Compound, Symmetry, Case, Method, Remark, Result
"I4/mmm NbGa3(001) on P2/c YTaO4(001), fit 3", -, -, r²SCAN+rVV10 with HSE06 band edges, this method failed a lab check: a barrier's change between two metals on one substrate, electron barrier 1.27 eV; hole barrier 4.36 eV
Ga3Lu5, "P63/mcm, No. 193", nonmagnetic calculation, r²SCAN, -, density 9.44 g/cm³; cohesive energy 4.32 eV/atom; states at Fermi level 1.092 per eV per atom